First-principles data

- amorphous InGaZnO4 with a low mass density of 5.53 g cm⁻³, Zn atom (bonded to 4 O; 3.62 Å from the defect) at an O vacancy (charge +2; the missing O was bonded to 1 In, 2 Ga and 1 Zn; nearest metals In at 2.4 Å, Ga at 2.5 Å, Zn at 2.5 Å, Ga at 2.7 Å and Ga at 3.3 Å): DFT-r2SCAN (remark: not checked against measurements; a learned potential made the glass; without the cell's charged background, about 0.2 eV higher per unit of positive charge; with the core hole its sign may differ) initial-state contribution to the Zn 1s binding energy shift from the average over Zn atoms in the defect-free film 0.39 eV, ΔEB(Zn 1s, initial state) with respect to the same site in the defect-free cell -0.22 eV